First-principles data

monoclinic CrSeI in P2₁/m, 2D slab, 1-layer-thick film by LDA => electron affinity (EA) 4.64 eV
cubic Ta₃Mo₅ in Im3̄m by HSE12+SOC => atomic volume 16.2 A^3/atom